DFT results

r²SCAN+rVV10 gives Ag(100) + 18.1 Br/nm² (adsorbed on the bare surface) (1.33 nm² surface cell) (remark: a rebuilt layer, which a real surface needn't reach) a number of broken back bonds in the cell of 80.
r²SCAN+rVV10 predicts that the etch step (*Si)(*SiH)2SiH + H2O(g) → (*Si)(*SiH)SiH(OH) + *SiH2 (H2O breaking the Si-Si chain bond) on (110) surface of silicon with every outermost atom terminated by a single hydrogen atom (1.25 nm² surface cell) has a length of the new Si-O bond in the product of 1.67 Å and a length of the new Si-H bond in the product of 1.49 Å.
r2SCAN gives a P substitutional on Ge complexed with a Ga substitutional on Si (P_Ge–Ga_Si) in zinc-blende SiGe (chemically ordered alloy, most stable configuration at every charge state) (remark: not checked against measurements) a relaxation volume (charge 0) of -2.6 Å³, a slope of the formation energy with tensile biaxial strain in the (001) plane (charge 0) of 18 meV/%, a slope of the formation energy with tensile strain under uniaxial stress along [110] (charge 0, minimum over orientations) of 8 meV/% and a slope of the formation energy with tensile strain under uniaxial stress along [110] (charge 0, maximum over orientations) of 9 meV/%.
r²SCAN-D4//PBE0-D3(BJ) predicts that the gas-phase reaction GeMe3Et → GeHMe3 + C2H4 (remark: not checked against measurements) has a reaction enthalpy at 298 K of 119.8 kJ/mol.
rev-vdW-DF2 predicts that intralayer interstitial H in free-standing monolayer MoS2 (2H phase) (remark: the same atoms are lower as another defect; such values missed their lab check) has a transition level above valence band (+1/0) of 1.19 eV, a transition level below conduction band (+1/0) of 0.53 eV and a transition level relative to the vacuum level (+1/0) of -4.97 eV.
DD-RSH-CAM predicts that a La substitutional on Si (La_Si) in alpha-trisilicon tetranitride [P31c, no. 159] (substitutional on Wyckoff letter c (multiplicity 6), nitrogen coordination number 4, mean neighbour distance 1.74 Å) (remark: less sure for a partly filled d or f shell; the carriers may be the host's own; a charge may not be stable; this method missed its lab check) has a transition level above valence band (+3/+2) of 0.66 eV and a transition level below conduction band (+3/+2) of 6.59 eV.
transition-state theory on RPBE//r²SCAN+rVV10 predicts that the reaction SiH3* → SiH2* + H* (decomposition of an adsorbed fragment; the group's H moves to a surface Si atom that is three or more bonds from its site, and its Si atom bonds to a surface Si atom that is two bonds from its site) at the two atoms of one dimer (Si-SiH3 and Si-H) on otherwise clean (2×1)-Si(001) with a lone C atom right below the active site (2.36 nm² surface cell) (remark: r2SCAN+rVV10 missed its lab check on barriers; a state with two lone dangling bonds may have a lower, spin-polarized form; the path was followed in a higher electronic state) has a log10 of the rate constant of crossing the barrier in s⁻¹ (400 °C) of 4.1, a log10 of the rate constant of crossing the barrier in s⁻¹ (600 °C) of 5.9, a log10 of the rate constant of crossing the barrier in s⁻¹ (800 °C) of 7.0 and a log10 of the rate constant of crossing the barrier in s⁻¹ (1000 °C) of 7.8.
r²SCAN+rVV10 on rescaled PBEsol geometries predicts that the (557) surface of Rh [Fm-3m] (unreconstructed, vicinal to (111)) (remark: not checked against measurements; run without spin, though a magnetic state lies lower) has a work function of 5.1 eV. When Rh (Fm-3m) is measured, the work function is 4.6 eV (photoelectric).
r²SCAN+rVV10 gives the reaction HF(g) → HF(surface, split or whole) on rearranged F-bearing amorphous SiO2 surface at an adsorbed HF coverage of 1.4 nm⁻² (1.45 nm² surface cell) (remark: not checked against measurements; a rebuilt layer, which a real surface needn't reach; one patch of a glass that a learned potential made) a mean reaction energy (from zero up to this coverage) of -0.93 eV and a mean reaction energy (from 0.7 per nm² up to this coverage) of -0.80 eV.
ωB97M-V/SMD//B3LYP-D4 predicts that the aqueous cleavage of the Si-N bond of Si(OH)3-NHSiF3 (a cluster model of silicon nitride) by HF with H3O⁺ (3 further explicit waters, etchant at 1 mol/L, its parts already together, associative path) (remark: this method missed its lab check; ωB97M-V's Si-N barriers are far below those from measured etch rates) has a Gibbs energy barrier at 25 °C (largest rise from the reactants or any minimum reached first) of 52.9 kJ/mol and a log10 of the Eyring rate per bond in s⁻¹ (25 °C, 1 mol/L of preassociated etchant) of 3.5.
ωB97M-V//r²SCAN+rVV10 predicts that (cyclopentadienyl)tris(dimethylamido)hafnium adsorbed on a full inhibitor layer of ethanol (bound by EtOH + OH* → C2H5O* + H2O; 5.9 per nm²), less one molecule per cell, on amorphous HfO2 with 6.7×10¹⁴ OH/cm² (1.19 nm² supercell) (remark: not checked against measurements; one patch of a glass that a learned potential made) has a molecular adsorption energy (negative if bound) of -1.08 eV.
LAK on r²SCAN geometries gives an O atom (bonded to 1 In, 1 Ga and 1 Zn; 2.11 Å from the defect) at interstitial H (charge +1; as a hydroxyl; nearest metals Ga at 2.4 Å, Zn at 2.4 Å, Zn at 2.6 Å, Zn at 2.9 Å and Zn at 3.2 Å) in melt-quenched amorphous InGaZnO4 (quench rate 270 K/ps) (remark: such values missed their lab check; a learned potential made the glass) a quadrupole coupling C_Q of ¹⁷O of -3.66 MHz.
optB88-vdW//rev-vdW-DF2 predicts that SiHBr3 adsorbed on the Si-terminated C54 TiSi2(111) surface (remark: the same calculation in rev-vdW-DF2 missed its lab check; some starts fell apart, so it may be short-lived) has an adsorption energy (negative if bound) of -0.58 eV and a formation energy (against HBr(g), SiH4(g) and H2(g)) of -2.94 eV.
RPBE//r²SCAN+rVV10 gives the reaction PH3(g) + H* → PH2* + H2(g) (exchange with a surface group; the two bonds swap partners) at a surface Sn atom next to Ge on hydrogen-terminated Ge(001)-2×1 surface (2.56 nm² surface cell) (remark: not checked against measurements) an activation barrier (from the adsorbed state) of 1.56 eV, a transition-state energy (relative to the separated reactants) of 1.67 eV, a reverse barrier (from the adsorbed products) of 1.92 eV and an overall barrier (largest rise from any state to a later one, desorption included) of 1.67 eV.
rev-vdW-DF2 gives cyclo[C(CH2CH3)(O)CHCHCHCH] adsorbed on Ru(0001) a net Bader charge on the adsorbate of -0.84 e, a work function change on adsorption (one adsorbate per 1.02 nm²) of -0.97 eV and a highest harmonic wavenumber of the adsorbate of 3050 cm-1.
r2SCAN gives Pd on Zr's site at the I2 stacking fault on (0001) in Zr [P63/mmc] a distance from Pd to its nearest atom (on the site nearest the fault plane) of 3.1 Å, a distance from Pd to its nearest atom (far from the fault) of 3.094 Å and a relaxation volume (far from the fault) of -11.9 Å³.
PBEsol gives rutile-type TiO2 with 3 Ge substituted for Ti per 8 formula units (one quasi-random cell, stress-free, space group C2/m, the ideal rutile cell's axes a ≤ b) (remark: not checked against measurements) a lattice constant a of 4.532 Å, a lattice constant b of 4.532 Å, a lattice constant c of 2.930 Å, a volume per formula unit of 30.09 Å³ and a largest deviation of a cell angle from 90° of 0.3 degrees.
HSE06 on r²SCAN geometries predicts that a Zn atom (bonded to 4 O at 1.97 to 2.02 Å) in amorphous In-Zn mixed oxide with a molar In-to-Zn ratio of 1:1 (pristine, quenched model 2) (remark: such values missed their lab check; a learned potential made the glass; the sign means little, as η is near 1) has a quadrupole coupling C_Q of ⁶⁷Zn of 20.2 MHz.
PBEsol gives Gd/Ta co-substituted ZrO2 (monoclinic, P21/c) with cation fractions of 3.12% and 3.12%, respectively (stress-free, Zr30GdTaO64 SQS supercell, one configuration) a mean static permittivity (at fixed strain) of 20.9, a lowest principal static permittivity (at fixed strain) of 17.0, a middle principal static permittivity (at fixed strain) of 21.8 and a highest principal static permittivity (at fixed strain) of 23.9.
DD-PBE0 on r²SCAN geometries gives Cu interstitial in a-HfSiO4 (charge: +1, configurational average over supercells) (remark: not checked against measurements; a learned potential made the glass) a barrier to migrate 10 Å from its lowest site of 1.03 eV.
RPBE gives a single W adatom on W(110) with Ru in a quarter of its top layer (remark: the same calculation in r2SCAN+rVV10 missed its lab check on metal adatoms; the added element's arrangement is assumed) an adsorption energy from the free atom (negative if bound) of -6.356 eV.
r2SCAN gives interstitial Au in HfN [Fm-3m] (remark: not checked against measurements; it pushes an atom of N off its site) a solution energy (against bulk Au) of 10.38 eV.
PBEsol + non-self-consistent spin-orbit coupling on rescaled r²SCAN geometries gives a freestanding 0.66 nm (100) film of tantalum monophosphide [I4_1md, no. 109] (4-atomic-layer film with current flowing along [001] at 300 K) (remark: not checked against measurements) a ballistic conductance per width of 1.75 G₀/nm, a ballistic conductance per cross-sectional area of 0.205 ×10¹⁵ S/m², a ratio to the bulk's ballistic conductance per area of 10.8 and a ratio to the bulk's conductivity (at the same constant relaxation time) of 9.55.
optB88-vdW//rev-vdW-DF2 gives the reaction CHC* → CH* + C* on Si-terminated NbSi2(10-12) (remark: not checked against measurements) a reaction energy (each species adsorbed separately) of 0.35 eV.